Calculated properties

crystal  symmetry  system  functional  remark  κ_ph along b (300 K, Peierls–Boltzmann equation, r²SCAN+U, mass substitution on one element) [W m⁻¹ K⁻¹]  c-axis lattice thermal conductivity at room temperature from the Boltzmann transport equation in r2SCAN+U with the atomic mass of one element modified [W m⁻¹ K⁻¹]
MgNiO2  R-3m  temperature: 300, mass of: Mg, mass: 58.7  Boltzmann equation in r²SCAN+U, with Mg's mass set to 58.7  without scattering by spins  25.22  26.48